First-principles data

When cubic SrTiO3 [Pm-3m] (+3% biaxial strain in the (001) plane) is calculated with GW (G0W0 from PBE), the theoretical E_g (direct) is 3.487 eV. Experimentally, unstrained SrTiO3 (cubic perovskite, Pm-3m) has a smallest direct gap of 3.75 eV (Γ-Γ).